Simulation summary

Re (single atom) / pristine free-standing graphene, as adsorbed by r2SCAN+rVV10 -> electrons lost by Re according to Bader charge analysis 0.33 e, local magnetic moment on the Re atom from Hirshfeld partitioning 4.65 μB, N↑ − N↓ 5 μB, shortest Re–C interatomic distance 2.18 Å